Within G0W0 with spin-orbit coupling, cubic Tl₂BrCl in Fm-3m is found to have a theoretical bandgap of 2.71 eV.